Calculated properties

| Crystal | Symmetry | Case | Method | Remark | Result |
|---|---|---|---|---|---|
| A15 Nb₃Ge | Pm3̄n, No. 223 | Zr dopant on a Nb site (Zr_Nb), 1 in 24 | MACE-MPA-0 (machine-learned potential) | - | substitution energy E_sub 0.02 eV |
| CuPt-ordered Ga₀.₅Al₀.₅As | R3m, No. 160 | (112̄0)-oriented surface, 8.0 Å film | r²SCAN | - | EA 4.04 eV |
| Pd4Se | P-421c | - | LDA | doubtful: it includes the strain energy of another functional's geometry | formation energy -0.16 eV per atom |
| Hf₂NO | R3̄m, No. 166 | - | MACE-MPA-0 (machine-learned potential) | doubtful: it relaxed to a cell whose proportions differ from the given one's by over 8% | volume 11.9 Å3/atom |
| ordered Hf₀.₂₅Zr₀.₇₅O₂ | Pmm2, No. 25 | Bi dopant on a Zr site (Bi_Zr) (site 1 of 2), 1 in 6 | PBE | - | total spin moment per cell 0.979 μ_B; maximum local spin moment 0.160 μ_B |
| CdZnW₂O₈ | P2, No. 3 | vanadium dopant on a W site (6-fold site), 1 in 4 | PBEsol | - | a-axis lattice constant 4.781 Å; b 5.802 Å; c-axis lattice parameter 4.992 Å; average nearest-neighbor distance at the 6-coordinate dopant site 1.908 Å; lattice volume change on a per-atom basis -2.118 % |
| α-ZrSi | Pnma, No. 62 | (001)-oriented surface, 5.3 Å film | PBEsol | - | average DOS within approximately ±0.2 eV of the Fermi level 1.018 states/eV per atom |
| In5P4Sb | I-4 | neutral In vacancy (next to 4 P), 30-atom cell, from the pure elements | PBE+D3(BJ) | doubtful: it includes the strain energy of another functional's geometry | defect formation enthalpy ΔHf 3.98 eV |
| AlN | - | (101̄0)-oriented surface, 8.1 Å film | PBE | - | surface energy per unit area 2.09 J/m^2 |
| ordered Si₀.₅Ge₀.₃₇₅Sn₀.₁₂₅ | P3m1, No. 156 | B dopant on a Si site (B_Si) (next to 4 Si), 1 in 16 | revPBE | - | computed highest occupied to lowest unoccupied eigenvalue gap 0.000 eV |
| Te5Se | P2 | Sb substituting for Te (site 3 of 3), 1 in 20 | PBE | - | computed highest occupied to lowest unoccupied eigenvalue gap 0.000 eV |
| SiGe3 | P-4m2 | - | WC | - | Voigt–Reuss–Hill shear modulus 49.35 GPa; aggregate Young's modulus Y (VRH) 120.9 GPa; mixing energy relative to Si and Ge in the Fd3̄m structure 12.56 meV per atom; Voigt-Reuss-Hill Poisson ratio ν_VRH 0.225; polycrystalline longitudinal elastic wave velocity vl 5.543 km/s; polycrystalline transverse sound velocity 3.303 km/s |